Simulation summary

K2Tl2Te2S (C2/m) by r2SCAN+rVV10 → average volume per atom 35.9 Å³ per atom
Rh4PtB2 (Ima2, orthorhombic) by r2SCAN meta-GGA → reflectance at 450 nm 58 %, reflectance at 550 nm 62 %, reflectance at 633 nm 67 %, reflectance at 650 nm 68 %
SrCa3Mn3TiO12 (Amm2, orthorhombic) by r2SCAN+U shifted to the HSE06 gap → refractive index n (λ → ∞) 2.45, clamped-ion dielectric permittivity ε(∞) 6.01, n(589 nm) 2.69, long-wavelength Δn 0.022, birefringence (λ = 589 nm) 0.055, energy at which direct absorption first reaches 1 per micrometre 2.50 eV
ordered Mn2Ga0.5Al0.5C (P-6m2, hexagonal) by r2SCAN+SOC → magnetocrystalline anisotropy energy per unit volume -0.59 MJ/m³, E_MCA -0.083 meV per magnetic atom
MgPdTeO6 (P-31c) by HSE06 hybrid DFT → calculated band-gap energy 3.44 eV
Sc3In3ZrSe8 (R-3m, rhombohedral) by r2SCAN+rVV10 → elastic constant C11 88.0 GPa, elastic constant C12 21.6 GPa, elastic constant C13 19.4 GPa, elastic constant C33 66.2 GPa, elastic constant C44 24.8 GPa, elastic constant C14 -8.6 GPa
YRh4Ga2Al (R-3m) by r2SCAN meta-GGA → resistivity × MFP, worst axis 44.5 ×10⁻¹⁶ Ω m²
double perovskite Sr2GdNbO6 by r2SCAN shifted to the HSE06 gap → refractive index n (λ → ∞) 2.02, clamped-ion dielectric permittivity ε(∞) 4.07, n(589 nm) 2.06, long-wavelength Δn 0.010, birefringence (λ = 589 nm) 0.011, Abbe value 32
CsAgCo2Cl6 (C2/c) by r2SCAN+U+rVV10 → per-atom electron population of the occupied Cl(3p) states 5.6, mean energy of the filled chlorine 3p states measured from the valence band edge -2.75 eV
Na2ZrTeS2 (C2/m) by r2SCAN meta-GGA → electron effective mass m* 1.10 m_0
Pa2N2S (P-3m1, trigonal) by r2SCAN meta-GGA → total magnetic moment per atom 0.00 μB/atom
Y5ScRu6 (Immm, orthorhombic) by r2SCAN meta-GGA → optical absorption per unit volume of a small spherical particle in water between 400 and 700 nm 19 μm²/μm³, optical absorption per unit volume of a small spherical particle in water between 700 and 1350 nm 8.9 μm²/μm³
CuIn3As2Se2 (P-4m2, tetragonal) by r2SCAN+rVV10 → shear modulus G 25.2 GPa, elastic modulus 66.5 GPa, Poisson ratio 0.32, crystal density 5.68 g/cc, bulk modulus −V(∂P/∂V) 61.8 GPa, elastic anisotropy index Aᵁ 0.85
BaNi2Sn (R-3m, rhombohedral) by r2SCAN meta-GGA → per-atom electron population of the occupied Ba(5p) states 6.0, band center ε_5p − EF of occupied Ba states -13.95 eV, per-atom electron population of the occupied Ni(3d) states 9.0, band center ε_3d − EF of occupied Ni states -1.60 eV, per-atom electron population of the occupied Sn(5s) states 1.5, band center ε_5s − EF of occupied Sn states -8.09 eV
BaAgCuF6 (P312) by HSE06 hybrid DFT → calculated smallest direct band-gap energy Eg,dir 1.46 eV
Y2Au3In5 (Cmc21) by r2SCAN meta-GGA → density of states at the Fermi level 0.28 per eV per atom
La5Sn2Sb (I4/mcm, tetragonal) by r2SCAN meta-GGA → resistivity × MFP, worst axis 61.5 ×10⁻¹⁶ Ω m², current spin polarization 41 %
La4CoZn (F-43m) by r2SCAN meta-GGA → density of states at the Fermi level 0.84 per eV per atom
ScTi2Cu4 (I4/mmm, tetragonal) by r2SCAN meta-GGA → resistivity × MFP, worst axis 24.0 ×10⁻¹⁶ Ω m²
Ta4VB6 (Cmmm) by r2SCAN meta-GGA → bulk modulus −V(∂P/∂V) 296 GPa
Cs2PtI6 (Fm-3m, cubic) by r2SCAN+rVV10 → ∂Eg/∂p -180 meV/GPa, calculated change in band gap per unit volumetric strain 2.62 eV, calculated slope of the minimum direct gap vs. ln(V/V0) 2.52 eV, bulk modulus −V(∂P/∂V) 14.5 GPa
Sc4SnBiTe2 (P2/m, monoclinic) by r2SCAN+rVV10 → per-atom electron population of the occupied Bi(6s) states 1.7, band center ε_6s − EF of occupied Bi states -11.52 eV, per-atom electron population of the occupied Bi(6p) states 4.0, band center ε_6p − EF of occupied Bi states -2.92 eV, per-atom electron population of the occupied Te(5s) states 1.7, band center ε_5s − EF of occupied Te states -12.61 eV
Hf2ZrSe6 (C2/m, monoclinic) by HSE06 hybrid DFT → calculated band-gap energy 0.95 eV
ZrGe3 (Cmcm, orthorhombic) by r2SCAN meta-GGA → average volume per atom 18.4 Å³ per atom
HfCu2 (P6/mmm, hexagonal) by r2SCAN meta-GGA → real part of the relative permittivity at 633 nm -13, imaginary part of the dielectric constant at a wavelength of 633 nm 26
Ca2Pd3Sb (R-3m, rhombohedral) by r2SCAN meta-GGA → spectral width of the hyperbolic regime 0.00 eV, absorptive part ε2 of the interband dielectric function averaged from 800 to 2500 nm 35
Cs2AgRuCl6 (Fm-3m) by r2SCAN+rVV10 → zz component of the Ru electric-field-gradient tensor in its principal axis system 17.6 ×10²¹ V/m², asymmetry parameter η of the Ru EFG tensor 0.00, abs(CQ) for Ru 195 MHz, frequency of the uppermost Ru NQR line 58.6 MHz, zz component of the Cl electric-field-gradient tensor in its principal axis system 18.4 ×10²¹ V/m², asymmetry parameter η of the Cl EFG tensor 0.14
ordered Hf0.8Zr0.2 (R-3m, rhombohedral) by r2SCAN meta-GGA (remark: metallic, and in good metals electrons carry most of the heat) → Pugh's ratio B/G 2.25, longitudinal speed of sound 3.68 km s⁻¹, transverse sound velocity 1.95 km s⁻¹, Debye sound velocity vD 2.17 km s⁻¹, TD 229 K, κL,min 0.53 W m⁻¹ K⁻¹
BeSnN2 (Pna21, orthorhombic) by r2SCAN meta-GGA → avg. Bader vol. (Be) 1.6 Å3, avg. Bader vol. (Sn) 13.0 Å3, avg. Bader vol. (N) 14.6 Å3
Ba6SrCa8 (R-3, rhombohedral) by r2SCAN meta-GGA → ΔEf 0.05 eV atom⁻¹
Nb3W (Fm-3m) by r2SCAN meta-GGA → ε2^inter(0.5 eV) 30, ε2^inter(0.75 eV) 13, ε2^inter(1 eV) 12, ε2^inter(1.25 eV) 13, ε2^inter(1.5 eV) 17, ε2^inter(2 eV) 20
BeTe (P-3m1, trigonal) by r2SCAN+rVV10 → energy offset between the first and second valence bands 0.00 eV